DFT results

4H-SiC (P63mc), Li on Si's site, 4H polytype, quasi-cubic (k) Si site, charge -3, no free-carrier scattering, 1e20 defects/cm³ / PBEsol (partly with r2SCAN force constants) + T-matrix and Boltzmann transport (remark: the same calculation in r2SCAN missed its lab check on dopants that give free carriers; the defect's scattering is probably a little low) / average phonon-defect scattering rate at 2 THz due to force-constant changes only: 0.19 ns⁻¹ / average phonon-defect scattering rate at 3 THz due to force-constant changes only: 0.98 ns⁻¹ / average phonon-defect scattering rate at 4 THz due to force-constant changes only: 3.8 ns⁻¹ / average phonon-defect scattering rate at 6 THz due to force-constant changes only: 180 ns⁻¹ / average phonon-defect scattering rate at 8 THz due to force-constant changes only: 110 ns⁻¹ / average phonon-defect scattering rate at 12 THz due to force-constant changes only: 130 ns⁻¹
gaseous Rh(NMe2), name: (dimethylamido)rhodium / CCSD(T)//ωB97X-D3(BJ) (remark: not checked against measurements) / vertical IP: 6.87 eV / vertical first electron affinity: 0.77 eV / electron affinity (adiabatic): 0.82 eV / anion VDE: 0.90 eV
a-Ta2O5 with a surface OH coverage of 4.7 per nm², reaction O-H* + MoO2Cl2 → O-MoOCl2(OH)* at a full inhibitor layer of aniline (bound by aniline + OH* → C6H6N* + H2O; 3.9 per nm²), less one molecule per cell,, in-plane cell area 1.27 nm² / HSE06-D3(BJ)//r2SCAN+rVV10 (remark: not checked against measurements; one patch of a glass that a learned potential made; the slab has a lower form) / E(adsorbed products) − E(separated reactants): -0.88 eV
C11b MoSi2, after r2SCAN structural relaxation / LAK / ballistic conductance per unit area across the (001) plane: 0.103 ×10¹⁵ S/m² / ballistic conductance per unit area across the (100) plane: 0.0995 ×10¹⁵ S/m² / ballistic conductance per unit area across the (110) plane: 0.104 ×10¹⁵ S/m² / ballistic conductance per unit area across the (101) plane: 0.113 ×10¹⁵ S/m² / ballistic conductance per unit area across the (111) plane: 0.110 ×10¹⁵ S/m²
amorphous form of InGaZnO4, O atom (neighbours Ga at 1.91 Å (which has 4 O), Zn at 1.93 Å (4 O), Zn at 2.13 Å (4 O), In at 2.18 Å (3 O); 2.52 Å from the defect) at an O vacancy (charge 0; the missing O was bonded to 3 In and 1 Zn; nearest metals In at 1.3 Å, In at 2.1 Å, Zn at 2.2 Å, In at 2.9 Å and Ga at 3.0 Å), broadening width 1 eV, energies corrected to reproduce the experimental peak in ZnO / r2SCAN with half a core hole (remark: not checked against measurements; a learned potential made the glass) / oxygen K-shell absorption cross-section σ at the spectrum's only peak: 1.21 Mb
reaction Ru(C2H5)(Cp)* → Ru(Cp)* + C2H5* on Ru(0001) / harmonic transition-state theory on optB88-vdW//rev-vdW-DF2 (remark: the same calculation in rev-vdW-DF2 missed its lab check on barriers; no saddle, as the path falls straight to the products) / decadic logarithm of the forward rate coefficient in s⁻¹ at 200 °C: 10.4 / decadic logarithm of the forward rate coefficient in s⁻¹ at 300 °C: 10.8 / decadic logarithm of the forward rate coefficient in s⁻¹ at 400 °C: 11.1 / log10 of the reverse reaction rate per site in s⁻¹ at unit coverages and 300 °C: 5.6
reactant complex of the gas-phase abstraction Mo(PhEt)2 + H → Mo(cyclo[C(CHCH3)CHCHCHCHCH])(PhEt) + H2, doublet; PhEt: ethylbenzene / ωB97X-D3(BJ) / entropy relative to the separated reactants at 298 K and 1 bar: -61.8 J/(mol K) / net Hirshfeld charge on the first reactant moiety: -0.02 e / summed atomic spin populations Σρ_spin of the reactant 1 fragment: 0.04
the gas-phase dissociative ionization e⁻ + PtO(OH) → PtO⁺ + OH + 2 e⁻ / ωB97M-V//ωB97X-D3(BJ) (remark: not checked against measurements; unsure, as CCSD(T) disagrees) / thermochemical threshold Eth(0 K): 13.00 eV
gas-phase reaction Hf(nBu)(NMe2)3 → HfH(NMe2)3 + C4H8, C4H8: 1-butene / transition-state theory on ωB97M(2)//PBE0-D3(BJ) (remark: not checked against measurements) / log10(k∞/s⁻¹) at 200 °C: -2.2 / log10(k∞/s⁻¹) at 300 °C: 0.5 / log10(k∞/s⁻¹) at 400 °C: 2.3
the aqueous cleavage of the Si-O bond of Si(CH3)(OH)2-OSiH3 (a cluster model of a low-k organosilicate) by water (helped by H3PO4), 3 further explicit waters, etchant at 1 mol/L, an alternative to the lowest path found, direct path with no adduct / PBE0-D3(BJ)/SMD//B3LYP-D4 (remark: this method missed its lab check) / free energy of activation ΔG_act (25 °C, max. rise from reactants or any prior minimum): 99.6 kJ/mol
Y-doped wurtzite Ga0.75Sc0.25N with Y on 8.33% of cation sites, zero external stress, single Ga32Sc12Y4N48 SQS cell, lowest-lying free (unconstrained) switching path found, 48-f.u. cell / r2SCAN+rVV10 / VTS per cation: 25.31 Å³ / axial ratio c/a at the transition state: 1.553 / calculated energy gap (at the transition state): 2.37 eV
gaseous HfF4(SMe2)⁺, doublet, in loosely held pieces, cation of: (dimethyl sulfide)tetrafluorohafnium / ωB97X-D3(BJ) / Hirshfeld charge on Hf: 1.09 e / Hirshfeld q_min(F): -0.27 e / most positive Hirshfeld charge on a single F atom: -0.25 e / Hirshfeld Nα − Nβ for the Hf atom: 0.00 / minimum F atomic spin population (Hirshfeld): 0.00 / most positive spin population of an individual fluorine atom from Hirshfeld analysis: 0.03